{"formula": "hafnium titanium niobium nitride (HfTiNbN3)", "sg": "Cmmm, no. 65", "xc": "PBE", "density of states within about 0.4 eV of the Fermi energy [states/eV per atom]": 0.443}